Simulation summary

B₅N₄Sb (#44), in the unit cell of B₅N₄As / DFT (r2SCAN) / electronic density of states near the Fermi level (within about 0.2 eV) 0.099 states/eV per atom
TaNbSi₃C₅ (#156), external pressure of 1.5 GPa / DFT (LDA) (remark: doubtful: the average over energy may be far from the value at the Fermi level itself, and can even change the other way) / electronic density of states near the Fermi level (within about 0.2 eV) 0.354 states/eV per atom
BaZnIn (#12) / HISS / electronic density of states near the Fermi level (within about 0.2 eV) 0.556 states/eV per atom
MnRuRhGe (#216) / DFT (PBEsol) / electronic density of states near the Fermi level (within about 0.2 eV) 0.604 states/eV per atom / average band velocity magnitude at EF 2.261 10⁵ m/s / electron spin polarization in an energy window around EF 95.21 % / G_VRH 99.15 GPa / VRH-averaged elastic modulus E 261.1 GPa / elastic stiffness coefficient c11 331.5 GPa